Simulation summary

crystal  space group  functional  remark  result
Ti2W5  R-3m, rhombohedral  EAM (force field)  -  lowest optical phonon at the zone centre (negative if imaginary) 119.3 cm⁻¹
Rb2H2Se  C2/c, monoclinic  r²SCAN  without LO-TO splitting  highest zone-center phonon frequency 4276 cm⁻¹